Simulation summary

Crystal & Space group & System & Method & Calculated widest gap near the Fermi level [eV] & Calculated gap between filled and empty levels [eV] \\
\hline
Na2AgSbBr6 & R3 & neutral silver-on-sodium antisite (site 2 of 2), 40-atom cell & DFT (r2SCAN) & 2.214 & 2.214 \\